{"formula": "BaMgGa3", "sg": "F222", "xc": "DFT-r2SCAN", "near-Fermi-level density of states (DOS, window half-width ≈ 0.4 eV) [states/eV per atom]": 0.334}
{"formula": "Mn4Fe3Ni", "sg": "No. 42", "xc": "DFT-PBEsol", "near-Fermi-level density of states (DOS, window half-width ≈ 0.4 eV) [states/eV per atom]": 1.247, "Hill-averaged shear modulus GH [GPa]": 171.2, "VRH-averaged elastic modulus E [GPa]": 433.4, "highest Γ-point phonon frequency of the simulation cell [1/cm]": 336.6, "MnFe–MnNi mixing energy (Pmmn endmembers as reference) [meV/atom]": 11.55, "isotropic Poisson ratio (VRH)": 0.266}
{"formula": "Sc3Bi2Te", "sg": "No. 12", "xc": "DFT (LDA)", "near-Fermi-level density of states (DOS, window half-width ≈ 0.4 eV) [states/eV per atom]": 0.452}
{"formula": "Sc2MnAgC", "sg": "No. 123", "case": "+0.5% strain applied along the [001] axis", "xc": "DFT-r2SCAN", "near-Fermi-level density of states (DOS, window half-width ≈ 0.4 eV) [states/eV per atom]": 0.477, "highest Γ-point phonon frequency of the simulation cell [1/cm]": 706.9, "largest on-site spin moment [μ_B]": 3.111, "E_strain [meV/atom]": 0.275, "uniaxial stress σ (positive in tension) [GPa]": 1.067}
{"formula": "LiSe5S3", "sg": "No. 1", "xc": "HSE06+D3(BJ)", "near-Fermi-level density of states (DOS, window half-width ≈ 0.4 eV) [states/eV per atom]": 0.225}
{"formula": "LuScTi4Co6", "sg": "I4/mmm", "xc": "MS-PBEl", "near-Fermi-level density of states (DOS, window half-width ≈ 0.4 eV) [states/eV per atom]": 0.458, "spin polarization near the Fermi level [%]": 56.65, "largest on-site spin moment [μ_B]": 1.248}
{"formula": "MgMoSe4", "sg": "No. 15", "case": "+1.5% (010) biaxial strain", "xc": "DFT (LDA)", "near-Fermi-level density of states (DOS, window half-width ≈ 0.4 eV) [states/eV per atom]": 0.344, "E_strain [meV/atom]": 2.453, "mean in-plane normal stress in the tension-positive convention [GPa]": 1.170}
{"formula": "TiW3S5Te3", "sg": "P3m1", "xc": "rVV10", "near-Fermi-level density of states (DOS, window half-width ≈ 0.4 eV) [states/eV per atom]": 0.303, "Hill-averaged shear modulus GH [GPa]": 26.94, "VRH-averaged elastic modulus E [GPa]": 68.29, "elastic stiffness constant C11 [GPa]": 143.5, "elastic stiffness constant C12 [GPa]": 47.13, "elastic stiffness constant C13 [GPa]": 13.83}
{"formula": "TiMo2Al9", "sg": "Fmmm", "xc": "DFT-HSE06", "near-Fermi-level density of states (DOS, window half-width ≈ 0.4 eV) [states/eV per atom]": 0.257, "Hill-averaged shear modulus GH [GPa]": 104.8, "VRH-averaged elastic modulus E [GPa]": 251.4, "isotropic Poisson ratio (VRH)": 0.200, "speed of sound (longitudinal, polycrystalline) [km/s]": 7.921, "polycrystalline transverse sound velocity [km/s]": 4.852}
{"formula": "Pd9AlIn2", "sg": "Immm", "case": "+0.8% biaxial strain in the (001) plane", "xc": "r²SCAN+SOC", "near-Fermi-level density of states (DOS, window half-width ≈ 0.4 eV) [states/eV per atom]": 0.472}
{"formula": "rhombohedral Sb", "sg": "No. 166", "xc": "DFT (LDA)", "remark": "doubtful", "near-Fermi-level density of states (DOS, window half-width ≈ 0.4 eV) [states/eV per atom]": 0.174}
{"formula": "Ag6SbAsO8", "sg": "P23", "xc": "mBEEF", "near-Fermi-level density of states (DOS, window half-width ≈ 0.4 eV) [states/eV per atom]": 0.315}
{"formula": "Ti5VC3N3", "sg": "No. 156", "xc": "DFT-PBEsol", "near-Fermi-level density of states (DOS, window half-width ≈ 0.4 eV) [states/eV per atom]": 0.359, "Hill-averaged shear modulus GH [GPa]": 210.6, "VRH-averaged elastic modulus E [GPa]": 509.5, "elastic stiffness constant C11 [GPa]": 568.9, "elastic stiffness constant C12 [GPa]": 144.6, "elastic stiffness constant C13 [GPa]": 164.3}
{"formula": "Hg2Sn2Bi3As", "sg": "No. 5", "xc": "DFT-PBEsol", "near-Fermi-level density of states (DOS, window half-width ≈ 0.4 eV) [states/eV per atom]": 0.216}
{"formula": "ZrTiW4Mo6", "sg": "No. 12", "case": "using the ZrTiV4Mo6 cell parameters", "xc": "DFT-PBEsol", "near-Fermi-level density of states (DOS, window half-width ≈ 0.4 eV) [states/eV per atom]": 0.580}
{"formula": "IrAsO4", "sg": "No. 109", "xc": "DFT-PBEsol", "near-Fermi-level density of states (DOS, window half-width ≈ 0.4 eV) [states/eV per atom]": 0.372, "spin polarization near the Fermi level [%]": -5.15, "largest on-site spin moment [μ_B]": 0.081}